Simulation summary

one N atom replacing one O atom in a-InGaZnO₄ cooled at a rate of 270 K ps⁻¹, on the O site with neighbors Zn (2.00 Å), Zn (2.00 Å), In (2.09 Å) and Ga (2.26 Å) in the pristine host by DD-PBE0 (remark: a learned potential made the glass; not checked against measurements, and a related check on crystals missed; a single hole may be bound too weakly; one site in one model; includes a lasting rearrangement of the glass) → charge-state transition level (+/0) under the CBM 0.84 eV, charge-state transition level (+/0) referenced to the VBM 2.42 eV